DFT results

With r2SCAN meta-GGA, we obtain for the (100) surface of rutile WO2 [P42/mnm] (12.5 Å film) a specific surface energy of 1.8 J/m².
Calculations on the (100) surface of In4AlSb5 [Imm2] (6.9 Å film) with GGA-PBEsol yield a specific surface energy of 0.5 J/m².
With DFT-LDA, we obtain for the (11-20) face of CuPt-type GaAs0.5Sb0.5 (4.2 Å thick film) (remark: doubtful: it includes the strain energy of another functional's geometry) a specific surface energy of 0.6 J/m².
With SevenNet-l3i5 (machine-learned potential), we obtain for the (100) surface of costibite CoSbS [Pmn21] (7.2 Å film) a specific surface energy of 0.9 J/m².
With GGA-PBEsol, we obtain for the (110) face of ordered K0.5Na0.5LiTe [Pmma, No. 51] (9.3 Å thick film) a specific surface energy of 0.4 J/m².
Calculations on the (010) face of ordered GaAs0.8Sb0.2 [Cm, No. 8] (6.1 Å thick film) with PET-OMAD-S+D3(BJ) (machine-learned potential) yield a specific surface energy of 0.9 J/m².
With PET-OMat-S (machine-learned potential), we obtain for the (110) face of CsCl-type CoFe (6.0 Å thick film) a specific surface energy of 2.3 J/m².
With GGA-PBE, we obtain for the (010) face of SnPbSi3CGe4 [Cm, No. 8] (3.9 Å thick film) a specific surface energy of 0.5 J/m².
With GGA-PBEsol, we obtain for the (010) surface of HfTi3N4 [C2/m] (7.6 Å film) a specific surface energy of 3.0 J/m².
With PET-OMat-S (machine-learned potential), we obtain for the (001) face of MoPt2-type VPt2 [Immm, No. 71] (16.8 Å thick film) a specific surface energy of 2.0 J/m².
With GGA-PBE, we obtain for the (010) face of InGaAlAs3 [Imm2, No. 44] (4.1 Å thick film) (remark: doubtful: it includes the strain energy of another functional's geometry) a specific surface energy of 0.5 J/m².
Calculations on the (10-10) surface of NiAl2 [P-3m1] (12.0 Å film) with MACE-MPA-0 (machine-learned potential) yield a specific surface energy of 1.1 J/m².
Calculations on the (010) face of InSn [C2/m, No. 12] (8.5 Å thick film) with PET-OMat-S (machine-learned potential) yield a specific surface energy of 0.3 J/m².
Calculations on the (001) surface of BaSeS3 [P21/m] (6.8 Å film) with RPBE (remark: doubtful: it includes the strain energy of another functional's geometry) yield a specific surface energy of 0.0 J/m².
With rev-vdW-DF2, we obtain for the (100) face of NbAs [I4_1md, No. 109] (6.9 Å thick film) (remark: doubtful: it includes the strain energy of another functional's geometry) a specific surface energy of 2.4 J/m².
Calculations on the (11-20) surface of In2Al3As4Sb [R3m] (4.3 Å film) with PET-OMat-S (machine-learned potential) yield a specific surface energy of 0.4 J/m².
Calculations on the (001) surface of Ag [Fm-3m] (18.2 Å film) with GGA-PBEsol yield a specific surface energy of 1.1 J/m². In the lab, Ag (Fm-3m) shows a mean surface energy of 1.14 J/m² (crystal-vapor).
With PET-OMAD-S (machine-learned potential), we obtain for the (010) face of ScVSiGe [Pmc2_1, No. 26] (10.1 Å thick film) a specific surface energy of 1.9 J/m².
Calculations on the (11-20) face of ordered SnSe0.5Te0.5 [R-3m, No. 166] (6.5 Å thick film) with GGA-PBEsol yield a specific surface energy of 0.5 J/m².
With MACE-MPA-0 (machine-learned potential), we obtain for the (010) face of Mn3As2 [C2/m, No. 12] (3.5 Å thick film) a specific surface energy of 1.0 J/m².
With GGA-PBE, we obtain for the (11-20) surface of GaAl2P3 [P3m1] (5.8 Å film) a specific surface energy of 0.9 J/m².
Calculations on the (100) face of ordered Cs0.5Na1.5O [C2/m, No. 12] (20.1 Å thick film) with GGA-PBEsol yield a specific surface energy of 0.2 J/m².
With GGA-PBEsol, we obtain for the (110) face of CoAgAl2 [P4/mmm, No. 123] (4.0 Å thick film) a specific surface energy of 1.7 J/m².
With PET-OMAD-S (machine-learned potential), we obtain for the (11-20) face of w-BN (10.2 Å thick film) a specific surface energy of 2.5 J/m².